At the hybrid DFT (HSE06) level, tetragonal AgO₂Sr (P4/mmm) shows a lowest zone-center optical phonon frequency (negative if imaginary) of 101.3 cm-1.

At the rVV10 level, rhombohedral lithium hexachlorohafnate (R-3) (uniaxial [11-20] strain of -3%, laterally clamped) shows a lowest zone-center optical phonon frequency (negative if imaginary) of 84.61 cm-1.